DFT (r2SCAN) gives ordered Mg$_{0.75}$Hg$_{0.25}$S$_{0.5}$Se$_{0.5}$ (space group Cm, no. 8) (remark: doubtful) a hole mass (harmonic mean over directions) of 0.753 m_e.